First-principles data

Ag3AuO6 (space group P1) was studied in DFT (r2SCAN), where its modulus of rigidity (Hill average) equals 39.33 GPa, its E_VRH equals 103.8 GPa, its polycrystalline Poisson's ratio ν (Hill average) equals 0.319, its longitudinal sound velocity vl (polycrystalline) equals 4.286 km s⁻¹ and its transverse elastic wave velocity in the polycrystal equals 2.211 km s⁻¹.

Fe2Au6Ni (space group C2/m) was studied in MACE-MPA-0 (machine-learned potential), where its modulus of rigidity (Hill average) equals 37.25 GPa, its E_VRH equals 102.6 GPa, its polycrystalline Poisson's ratio ν (Hill average) equals 0.377, its longitudinal sound velocity vl (polycrystalline) equals 3.491 km s⁻¹, its transverse elastic wave velocity in the polycrystal equals 1.552 km s⁻¹ and its θD^el equals 206.3 K.

Within PET-MAD-S 1.6 (machine-learned potential), WAs2 (space group Cmc21) is found to have a modulus of rigidity (Hill average) of 104.8 GPa, an E_VRH of 255.1 GPa, an energy relative to the C2/m phase of 52.72 meV per atom, a polycrystalline Poisson's ratio ν (Hill average) of 0.217, a longitudinal sound velocity vl (polycrystalline) of 5.195 km s⁻¹ and a transverse elastic wave velocity in the polycrystal of 3.125 km s⁻¹.

LiBa2PtO6 (space group P4/mmm) was studied in SevenNet-0 (machine-learned potential), where its modulus of rigidity (Hill average) equals 27.74 GPa, its E_VRH equals 75.82 GPa, its elastic stiffness coefficient c11 equals 154.8 GPa, its elastic stiffness coefficient c12 equals 47.61 GPa, its elastic stiffness coefficient c13 equals 76.69 GPa and its elastic stiffness coefficient c33 equals 144.8 GPa.

Ta2Co9Ni (space group P4/mmm) was studied in SevenNet-0 (machine-learned potential), where its modulus of rigidity (Hill average) equals 66.61 GPa, its E_VRH equals 180.5 GPa, its elastic stiffness coefficient c11 equals 270.8 GPa, its elastic stiffness coefficient c12 equals 191.8 GPa, its elastic stiffness coefficient c13 equals 174.5 GPa and its elastic stiffness coefficient c33 equals 246.4 GPa.

Cs2TlAlCl6 (space group Fm-3m) (on the lattice of Cs2TlRhCl6) was studied in vdW-DF2, where its modulus of rigidity (Hill average) equals 9.86 GPa, its E_VRH equals 26.67 GPa, its elastic stiffness coefficient c11 equals 59.20 GPa, its elastic stiffness coefficient c12 equals 15.44 GPa and its elastic stiffness coefficient c44 equals 5.40 GPa.

Within PET-MAD-S 1.6 (machine-learned potential), RhPbS (space group P21/c) is found to have a modulus of rigidity (Hill average) of 50.64 GPa, an E_VRH of 129.9 GPa, a polycrystalline Poisson's ratio ν (Hill average) of 0.283, a longitudinal sound velocity vl (polycrystalline) of 4.203 km s⁻¹, a transverse elastic wave velocity in the polycrystal of 2.312 km s⁻¹ and a θD^el of 282.7 K.

NbIr2 (space group Cmcm) was studied in SevenNet-0 (machine-learned potential) (remark: doubtful: it relaxed to a cell whose proportions differ from the given one's by over 8%), where its modulus of rigidity (Hill average) equals 46.62 GPa, its E_VRH equals 132.6 GPa, its polycrystalline Poisson's ratio ν (Hill average) equals 0.422, its longitudinal sound velocity vl (polycrystalline) equals 4.529 km s⁻¹, its transverse elastic wave velocity in the polycrystal equals 1.662 km s⁻¹ and its θD^el equals 224.6 K.

Within PET-MAD-S 1.6 (machine-learned potential), BeAg2PbTe4 (space group Ama2) is found to have a modulus of rigidity (Hill average) of 10.23 GPa, an E_VRH of 28.33 GPa, a polycrystalline Poisson's ratio ν (Hill average) of 0.384, a longitudinal sound velocity vl (polycrystalline) of 2.963 km s⁻¹, a transverse elastic wave velocity in the polycrystal of 1.285 km s⁻¹ and a θD^el of 136.8 K.

Within MACE-MPA-0 (machine-learned potential), Ti6CrAl5 (space group P2/m) is found to have a modulus of rigidity (Hill average) of 55.13 GPa, an E_VRH of 144.4 GPa, a polycrystalline Poisson's ratio ν (Hill average) of 0.309, a longitudinal sound velocity vl (polycrystalline) of 6.958 km s⁻¹, a transverse elastic wave velocity in the polycrystal of 3.655 km s⁻¹ and a θD^el of 484.0 K.

Within MACE-MPA-0+D3(BJ) (machine-learned potential), RbTlHg2Sb2 (space group P-3m1) (on the lattice of CsTlHg2Sb2) is found to have a modulus of rigidity (Hill average) of 10.13 GPa, an E_VRH of 26.36 GPa, an elastic stiffness coefficient c11 of 52.26 GPa, an elastic stiffness coefficient c12 of 27.61 GPa, an elastic stiffness coefficient c13 of 19.03 GPa and an elastic stiffness coefficient c33 of 16.47 GPa.

Zr4VGe3 (space group I4/mcm) was studied in PET-OMat-S (machine-learned potential), where its modulus of rigidity (Hill average) equals 53.74 GPa, its E_VRH equals 141.0 GPa, its elastic stiffness coefficient c11 equals 218.2 GPa, its elastic stiffness coefficient c12 equals 103.1 GPa, its elastic stiffness coefficient c13 equals 64.15 GPa and its elastic stiffness coefficient c33 equals 229.2 GPa.